Simulation summary

## La₃Mo₂N₆ [I4/mmm, no. 139]
DFT (r2SCAN) results
bare intraband plasma frequency ħω_p: 3.62 eV
smallest eigenvalue of the unscreened plasma frequency tensor: 1.14 eV
lowest plasmon excitation energy: 13.20 eV
solar absorptance of an opaque sample: 57 %
visible light transmission (VLT) through a 10 nm film: 65 %
width of the energy range where the principal components of Re ε differ in sign: 0.00 eV

## Ca₄MgRh [C2/c, no. 15]
DFT (r2SCAN) results
(ρλ)_max (worst transport axis): 25.9 ×10⁻¹⁶ Ω m²

## LuCrO2 [P2/c]
r²SCAN+U results
absolute value of the nuclear quadrupole coupling constant of chromium: 39.2 MHz
highest Cr NQR frequency: 19.6 MHz
oxygen electric field gradient (Vzz): 1.58 ×10²¹ V/m²
EFG asymmetry (O): 0.03
absolute value of the nuclear quadrupole coupling constant of oxygen: 0.979 MHz
highest O NQR frequency: 0.294 MHz

## Y5SnS4 [I4/m]
DFT (r2SCAN) results
absorption cross section per unit volume of a small sphere in water from 400 to 700 nm: 21 μm²/μm³
absorption cross section per unit volume of a small sphere in water from 700 to 1350 nm: 20 μm²/μm³

## C₁₈H₁₃Cl₂NO₂ [P-1, no. 2]
hybrid DFT (HSE06) results
calculated band-gap energy: 3.60 eV

## Cs₂FeMoS₄ [Fddd, no. 70]
r²SCAN+rVV10 results
electron band mass: 2.10 m0

## Sc3AlN [Pm-3m]
DFT (r2SCAN) results
absorption cross section per unit volume of a small sphere in water from 400 to 700 nm: 13 μm²/μm³
absorption cross section per unit volume of a small sphere in water from 700 to 1350 nm: 2.4 μm²/μm³

## Sr₂SbAs₂ [P4/mbm, no. 127]
r²SCAN+rVV10 results
absolute value of the nuclear quadrupole coupling constant of antimony: 438 MHz
highest Sb NQR frequency: 131 MHz
arsenic electric field gradient (Vzz): 21.9 ×10²¹ V/m²
EFG asymmetry (As): 0.11
absolute value of the nuclear quadrupole coupling constant of arsenic: 165 MHz
highest As NQR frequency: 82.5 MHz

## PtRuO₄ [P2₁/c, no. 14]
DFT (r2SCAN) results
effective mass of holes in a direction inclined at 9° to [101]: 2.5 m0
m*h,b: 2.7 m0
effective mass of holes in a direction inclined at 9° to [10−1]: 3.2 m0

## ZrB₁₂H₁₂ [C2/c, no. 15]
DFT (r2SCAN) results
m*h,b: 0.92 m0
effective hole mass parallel to a: 1.4 m0

## Zn(O₂)F₂ [P2/c, no. 13]
r²SCAN+rVV10 results
stiffness coefficient c11: 23.6 GPa
stiffness coefficient c12: 7.8 GPa
stiffness coefficient c13: 8.1 GPa
stiffness coefficient c22: 82.5 GPa
stiffness coefficient c23: 31.6 GPa
stiffness coefficient c33: 84.5 GPa

## MgRh3B [Pm-3m]
DFT (r2SCAN) results
plasma frequency: 4.42 eV
Fermi velocity vF (rms): 4.03 ×10⁵ m/s
bulk resistivity × electron mean free path: 10.6 ×10⁻¹⁶ Ω m²

## HfAgAuIn [F-43m, no. 216]
DFT (r2SCAN) results
real part ε1 of the complex permittivity for 633 nm light: 5.2
imaginary permittivity ε″ at 633 nm: 22

## LiEuBi [Pnma, no. 62]
r²SCAN+U results
average spin moment ms per Eu site including the moments it induces: 6.98 Bohr magnetons

## Ba₅AgIn₄ [P4/mmm, no. 123]
DFT (r2SCAN) results
reflectance at 450 nm: 56 %
reflectance at 550 nm: 61 %
reflectance at 633 nm: 60 %
reflectance at 650 nm: 60 %

## C₈H₁₀CuN₆S₂ [P-1, no. 2]
r²SCAN+rVV10 results
copper electric field gradient (Vzz): -8.19 ×10²¹ V/m²
EFG asymmetry (Cu): 0.55
absolute value of the nuclear quadrupole coupling constant of copper: 43.5 MHz
highest Cu NQR frequency: 22.8 MHz

## TlAgB2Cl8 [R-3]
r²SCAN + SOC results
energy separation of the spin-split valence bands: 0.00 meV
valence-band spin-splitting coefficient α: 0.00 eV Å
conduction-band spin splitting: 0.00 meV
k-linear conduction-band spin-splitting coefficient: 0.00 eV Å

## Ba3PdGa3 [Cmcm]
DFT (r2SCAN) results
calculated band-gap energy: 0.00 eV

## KCeP4O12 [P21]
hybrid DFT (HSE06) results
calculated Eg^dir: 4.87 eV

## ZnGa₂VO₆ [C2/c, no. 15]
r²SCAN+U results
electron density-of-states effective mass: 4.5 m0
effective conduction band density of states (300 K): 2.4e+20 cm^-3
energy offset of the next same-spin conduction band: 0.09 eV
absolute energy difference between the majority- and minority-spin conduction band edges: 0.76 eV
effective mass of holes: 5.8 m0
m*_DOS,h: 6.3 m0

## La₂Fe₅B₄ [Fmmm, no. 69]
DFT (r2SCAN) results
B0: 141 GPa

## CrPt₅P [P4/mmm, no. 123]
DFT (r2SCAN) results
density of states at the Fermi energy including spin-orbit interaction: 0.66 per eV per atom
binding energy per atom relative to free atoms (SOC included): 5.05 eV/atom

## ZrTeS [R3m]
r²SCAN+rVV10 results
electronic density of states at the Fermi level N(EF): 0.065 per eV per atom

## Ca₈Au₂Sn [C2/m, no. 12]
DFT (r2SCAN) results
width of the energy range where the principal components of Re ε differ in sign: 0.00 eV
average interband ε₂ between 800 and 2500 nm: 34

## Ni₆RhZn [Fmmm, no. 69]
DFT (r2SCAN) results
rhodium electric field gradient (Vzz): 3.88 ×10²¹ V/m²
EFG asymmetry (Rh): 0.56
zinc electric field gradient (Vzz): -2.67 ×10²¹ V/m²
EFG asymmetry (Zn): 0.42
absolute value of the nuclear quadrupole coupling constant of zinc: 7.86 MHz
highest Zn NQR frequency: 2.28 MHz

## K₆I₅Br [C2/m, no. 12]
r²SCAN+rVV10 results
NN K–Br separation: 3.35 Å
NN K–I separation: 3.46 Å

## TaNbRu2 [P4/mmm]
DFT (r2SCAN) results
G-modulus: 89.2 GPa
Young's modulus of elasticity: 239 GPa
Poisson's ratio (μ): 0.34
calculated density: 12.5 g/cm3
bulk modulus (K): 248 GPa
universal elastic anisotropy (AU): 0.37

## Zr₅Pd₉P₇ [Amm2, no. 38]
DFT (r2SCAN) results
G-modulus: 54.1 GPa
Young's modulus of elasticity: 146 GPa
Poisson's ratio (μ): 0.35
calculated density: 8.19 g/cm3
bulk modulus (K): 157 GPa
universal elastic anisotropy (AU): 0.29

## Pb₄Zr₂Sb₂O₁₃ [Imm2, no. 44]
DFT (r2SCAN) results
absolute value of the nuclear quadrupole coupling constant of antimony: 103 MHz
highest Sb NQR frequency: 30.7 MHz

## LaNi₂Al₂ [P4/nmm, no. 129]
DFT (r2SCAN) results
absorption cross section per unit volume of a small sphere in water from 400 to 700 nm: 21 μm²/μm³
absorption cross section per unit volume of a small sphere in water from 700 to 1350 nm: 5.7 μm²/μm³

## SrCaCuF₆ [C2/c, no. 15]
r²SCAN+U results
saturation magnetic polarisation Js: 0.084 T

## C6H4Cl2N2O [C2/c]
r²SCAN+rVV10 results
NN H–N separation: 1.03 Å
NN C–H separation: 1.08 Å
NN C–O separation: 1.22 Å
NN C–N separation: 1.33 Å
distance between nearest carbon atoms: 1.38 Å
NN C–Cl separation: 1.72 Å